Computed values

BeGa2S4 [I-42m]; DFT (r2SCAN); computed band gap 2.8 eV